When an O atom (bonded to 3 Zn; 3.76 Å from the defect) at an O vacancy holding two H (charge +2; as one H on metal and a hydroxyl; the missing O was bonded to 1 Ga and 3 Zn; nearest metals Ga at 1.9 Å, Zn at 1.9 Å, Zn at 2.1 Å, Zn at 2.8 Å and Zn at 3.3 Å) in amorphous Ga-Zn oxide (Ga:Zn = 1:2) is calculated with LAK on r2SCAN geometries (remark: such values missed their lab check; a learned potential made the glass), the C_Q(¹⁷O) is 3.51 MHz.